DFT results

- NaInGeSe4 [I-4]: r2SCAN+rVV10 volume per atom 27.5 Å³ per atom
- Li17Zr9N17 [P3m1]: r2SCAN volume per atom 10.6 Å³ per atom
- TiNF [Pmmn]: vdW-DF-cx volume per atom 11.8 Å³ per atom
- Ti3Si3TeSe2 [Cmm2]: r2SCAN+rVV10 volume per atom 18.0 Å³ per atom
- Al3SbTe3 [R3m]: r2SCAN+rVV10 volume per atom 30.5 Å³ per atom
- PtRhO2 [P63/mmc]: r2SCAN volume per atom 11.9 Å³ per atom
- NaW3S7 [P1]: r2SCAN+rVV10 volume per atom 23.5 Å³ per atom
- In3AsSe3 [Pmm2]: r2SCAN+rVV10 volume per atom 29.2 Å³ per atom